The Al_Ti defect in rutile titanium dioxide (charge 0, spin 1/2, about C1 symmetry, nucleus: Ti with 6 O at 1.82 to 2.16 Å, 2.16 Å from the atom with the most spin) was studied in PBEsol on HSE06 geometries, where its isotropic ⁴⁷Ti hyperfine coupling a equals 1.85 MHz, its axial ⁴⁷Ti hyperfine coupling b (A∥ = a + 2b) equals 0.13 MHz, its quadrupole coupling eQVzz/h of ⁴⁷Ti equals 19.3 MHz and its net spin on the atom (in its Voronoi cell) equals -0.014 electrons.